Within RPBE on r²SCAN+rVV10 geometries, a polar Pca2_1 HfO$_2$(111) slab between the (0001) faces of two ruthenium electrodes shorted together (6 cation planes thick, hcp Ru strained to fit the film, abrupt single-domain model, polarization counted from cubic fluorite, with 1/2 O removed and 1/2 F added for each outermost cation at its top interface, polarized toward the top interface) (remark: not checked against measurements; includes any change in the interface's reconstruction) is found to have an energy change from the stoichiometric interface (relative to O2 and F2 at 0 K, uncorrected) of -0.03 eV per O replaced.